Simulation summary

bare W(110), reaction Hf(NO3)4 → HfN4O12* (with its ring open) at a full inhibitor layer of bis(dimethylamino)dimethylsilane (bound by SiMe2(NMe2)2 → SiC4H12N* + C2H6N*; 1.3 per nm²), 1.48 nm² cell, gas at 10 Pa / transition-state theory on optB88-vdW//r²SCAN+rVV10 (remark: not checked against measurements; with estimated vibrations) / base-10 logarithm of the reactive sticking coefficient, 250 °C 0.0